compound, symmetry, system, functional, result
trigonal Ru2Co3Ni, P3m1, "(11-20) facet, 6.5 Å film", PBEsol, work function 4.56 eV
monoclinic ordered Mg0.25Cd0.75S0.75Se0.25, Cm, "neutral missing S atom (next to 4 Cd), 48-atom cell", HSE06, theoretical largest eigenvalue gap in the neighborhood of the Fermi level 2.629 eV; theoretical ε(lowest unoccupied) − ε(highest occupied) 2.629 eV
Nb2CN, P3m1, "(11-20) surface, 6.2 Å film", r2SCAN, surface energy 2.65 J/m²
tetragonal AgCd2AlSe4, I-42m, "(100) facet, 12.0 Å film", HISS, EA 4.68 eV
LuAlTa2O8, P2, -, r2SCAN, E_f -3.34 eV atom⁻¹
orthorhombic Co4Ni, Immm, -, LDA, magnetic moment per atom 1.46 μ_B/atom
tetragonal Nb5Pd4As4, I4/m, "(110) facet, 14.8 Å film", MACE-MPA-0 (machine-learned potential), surface energy 1.31 J/m²
monoclinic Fr2Na3Br5, C2/m, "(010) facet, 9.3 Å film", HSE12, theoretical electronic band gap 5.13 eV